{"formula": "4H-SiC (P63mc) with As on 2.78% of the C sites (1.3×10²¹ cm⁻³)", "case": "periodic array of neutral dopants, site beside 4 Si (hexagonal), at the undoped r2SCAN lattice, site symmetry 3m, no spin-orbit coupling", "xc": "r2SCAN", "remark": "the same calculation in HSE06 missed its lab check; another form is close in energy, and other methods may prefer it", "optical effective mass along c (undoped host with as many electrons in rigid bands) [m_e]": 0.694, "optical effective mass perpendicular to c (undoped host with as many electrons in rigid bands) [m_e]": 0.376}
{"formula": "electron-induced dipolar dissociation of gaseous ZnI₂ into I⁻ and ZnI⁺", "xc": "ωB97M-V//ωB97X-D3(BJ)", "remark": "not checked against measurements", "thermochemical threshold energy at 0 K [eV]": 8.48}
{"formula": "gaseous SbO2(OH)", "case": "name: hydroxodioxoantimony", "xc": "ωB97M-V//ωB97X-D3(BJ)", "O 2p share of the extra electron's orbital in the relaxed anion [%]": 68, "Sb 5s share of the extra electron's orbital in the relaxed anion [%]": 14, "Sb 5p share of the extra electron's orbital in the relaxed anion [%]": 12, "share of the extra electron's orbital in the relaxed anion that lies outside the free atoms' occupied shells [%]": 6, "root-mean-square radius of the extra electron's orbital in the relaxed anion [Å]": 1.8}
{"formula": "gaseous La(NH2)2⁻", "case": "singlet, anion of: diamidolanthanum", "xc": "B2GP-PLYP-D3(BJ)//ωB97X-D3(BJ)", "electronic energy of the triplet relative to the singlet [eV]": 0.54}
{"formula": "gas-phase dissociative electron attachment e⁻ + SeMe(SH) → SeMe⁻ + SH", "xc": "CCSD(T)//ωB97X-D3(BJ)", "remark": "not checked against measurements", "thermochemical threshold energy at 0 K [eV]": 0.64}
{"formula": "near-interface W_Ga plus H in an a-Al₂O₃/a-InGa₃Zn₂O₈ stack", "case": "in the amorphous InGa₃Zn₂O₈, 0.6 Å away from interface 1", "xc": "r2SCAN", "remark": "one site in one model; includes a wider rearrangement of the stack; the passivant doesn't stay bonded at the defect; not checked against measurements", "binding energy (positive if bound) relative to a free H atom (charge +3 before and after) [eV]": 1.80}
{"formula": "the gas-phase dissociative ionization e⁻ + TaFCl3 → TaCl3 + F⁺ + 2 e⁻", "xc": "CCSD(T)//ωB97X-D3(BJ)", "remark": "not checked against measurements; a ground state's spin is unsure", "thermochemical threshold energy at 0 K [eV]": 23.12}
{"formula": "F on the O sublattice at the 180° domain boundary on (010) in polar orthorhombic HfO₂ (Pca2_1, No. 29)", "case": "defect of charge +1 at the 4-coordinated O site (0.25, 0.25, 0.25) in paraelectric parent coordinates, one per 53 Å² of wall, tetragonal pattern unreversed, polar layers unshifted, oxygen staying within its cation tetrahedron as the wall advances", "xc": "PBEsol on r2SCAN+rVV10 geometries", "remark": "not checked against measurements", "barrier for the same area of wall without the defect [eV]": 0.234}